Simulation summary

Within r2SCAN, a Zn atom (bonded to 4 O; 3.42 Å from the defect) at an O vacancy holding one H (charge +1; as H on metal; the missing O was bonded to 2 In and 1 Zn; nearest metals In at 2.1 Å, In at 2.1 Å, Zn at 2.3 Å, Ga at 2.9 Å and Zn at 3.1 Å) in amorphous form of InGaZnO₄ (remark: not checked against measurements; a learned potential made the glass; the structure isn't a minimum in HSE06; without the cell's charged background, about 0.2 eV higher per unit of positive charge; with the core hole its sign may differ) is found to have an initial-state Zn 1s core-level binding energy shift relative to the Zn average in the defect-free film of 0.00 eV and a defect-induced initial-state shift in the Zn 1s binding energy of the same atom of -0.03 eV.